DFT results

We ran HISS on N on O's site near the interface of amorphous Al2O3 on bixbyite In2O3(001) (7.2 Å into the bixbyite In2O3 from interface 1) (remark: one site in one model; a metastable level in HSE06; the same calculation in HSE06 missed its lab check) and found that its E(+2/+1) − E_V in bixbyite In2O3 is 2.30 eV and its E(+1/0) − E_V in bixbyite In2O3 is 1.84 eV.